Computed values

DFT (r2SCAN) predicts that S incorporated on the O sublattice (SO) in m-ZrO2 (3-fold Zr-coordinated O site, mean distance 2.09 Å, total magnetic moment 0 μB for q = +6 and 1 μB for q = +5, metastable configuration for q = +6) (remark: it has rearranged away from the named sites; one charge is never the lowest (negative U); an unsure charge correction; one vibration describes it poorly; the host also self-traps holes; from an extrapolated curve; such barriers missed their lab check, and real ones can be far lower) has a Marcus capture barrier (hole capture at charge +5) of 0.15 eV.
hybrid DFT (HSE06) predicts that Cd on C's site in 4H-SiC (space group P63mc) (on the 2b site with 4 Si neighbours at a mean 1.88 Å) (remark: a further charge may be stable; a charge may not be stable) has a lowest stable charge of -2 e.
r2SCAN+rVV10 gives a single Ir adatom on freestanding graphene with one C vacancy, lattice expanded 6% in both in-plane directions (activated state for permeation through the membrane) (remark: the spin state depends on the k-mesh) a Hirshfeld moment of Ir of 0.05 μB and a net spin moment of 0 μB.
LDA + Landauer transport gives Mn substituting for Al at the (101)[010] symmetric tilt grain boundary in θ-CuAl2 (areal solute density 4.34 atoms/nm²) (remark: the same calculation in r2SCAN missed its lab check on pure metals' clean boundaries; a lower structure of the clean boundary exists; what a magnetic solute adds depends strongly on the functional; may not be converged) a specific resistance of one spin channel alone (spin up) of 1.59 fΩ m² and a specific resistance of one spin channel alone (spin down) of 2.25 fΩ m².
r2SCAN with semicore states predicts that an O atom (bonded to 2 In and 1 Ga at 1.87 to 2.15 Å) in amorphous In-Ga-Zn oxide (In:Ga:Zn = 2:2:1) (defect-free, quenched sample 2) (remark: such values missed their lab check; a learned potential made the glass) has a quadrupole coupling C_Q of ¹⁷O of 6.17 MHz.
r2SCAN on r2SCAN+rVV10 geometries predicts that an N atom (in C12H30HfN3; bonded to 2 C and Hf, and to Hf of the surface; one of 2 alike) of the adsorbed product of the step O-H* + Hf(NEt2)4 → O-Hf(NEt2)3* + HNEt2 on hydroxylated (-111) face of monoclinic-phase HfO2 bearing 2.3 terminal and 2.3 bridging OH groups per square nanometer (adsorbate coverage of 0.76 per nm²) (remark: the product may have lower forms) has a Bader charge of N (ground state) of -1.28 e, a Bader charge of N (with the core hole, counting its charge) of -1.20 e, an adsorbate's gain of Bader electrons with the core hole (which overstates the charge transfer) of 0.21 and a range of the initial-state N 1s shifts over the like atoms (highest less lowest) of 0.13 eV.
DFT (r2SCAN) predicts that an In atom (bonded to 5 O; to 6 O without the defect; 2.33 Å from the defect) at an O vacancy (charge +2; the missing O was bonded to 2 In, 1 Ga and 1 Zn; nearest metals In at 2.3 Å, In at 2.3 Å, Zn at 2.5 Å, Ga at 2.9 Å and In at 3.3 Å) in amorphous phase of In-Ga-Zn-O with 5:1:3 cation stoichiometry (remark: such values missed their lab check, which had only other elements; a learned potential made the glass; the structure isn't a minimum in HSE06; includes a lasting rearrangement of the glass) has a quadrupole coupling C_Q of ¹¹⁵In of 216 MHz and a field-gradient asymmetry η of 0.68.
LAK on r2SCAN geometries predicts that an In atom (bonded to 6 O; 3.35 Å from the defect) at interstitial H (charge +1; as a hydroxyl; nearest metals Zn at 2.2 Å, Ga at 2.5 Å, In at 2.6 Å, In at 2.9 Å and In at 2.9 Å) in amorphous phase of In-Ga-Zn-O with 3:1:2 cation stoichiometry (remark: such values missed their lab check, which had only other elements; a learned potential made the glass) has a quadrupole coupling C_Q of ¹¹⁵In of -70 MHz.
harmonic transition-state theory on rev-vdW-DF2 predicts that the splitting of surface-bound TaI into adsorbed tantalum and iodine atoms on Al-terminated Al3Ta(110) (remark: this method missed its lab check on barriers) has a log10 of the forward rate constant in s⁻¹ (200 °C) of 3.2, a log10 of the forward rate constant in s⁻¹ (300 °C) of 4.7, a log10 of the forward rate constant in s⁻¹ (400 °C) of 5.8 and a log10 of the backward rate constant in s⁻¹ (300 °C, per site at unit coverages) of 10.5.
r2SCAN+rVV10 predicts that wurtzite GaN with Yb on 16.7% of the cation sites (stress-free, one quasi-random Ga40Yb8N48 cell, single domain) (remark: not checked against measurements) has a piezoelectric constant e33 of 1.31 C/m², a piezoelectric constant e31 of -0.54 C/m², a piezoelectric constant e15 of -0.32 C/m² and a piezoelectric constant e31,f of a clamped film of -1.06 C/m².
RPBE//r2SCAN+rVV10 predicts that the reaction HfH2* + 2 F* → Hf vacancy + HfH2F2(g) at a top Hf atom (originally bonded to 6 F) on amorphous HfF4 (periodic surface cell, 1.39 nm² in area) (remark: not checked against measurements; one site of one small amorphous model) has a desorption energy of the etch product of 1.48 eV.
r2SCAN-D4/SMD//B3LYP-D4 with no outer waters gives Ag(H2O)5+ + C3H4N2 = Ag(C3H4N2)(H2O)2+ + 3 H2O (in water) (ligand, in any protonation state: imidazole) (remark: the same calculation in ωB97M-V/SMD missed its lab check; the method's mean absolute error on like measurements is 8.8 log units; a structure keeps a stray imaginary mode) a log10 of the binding constant at 25 °C of 6.2.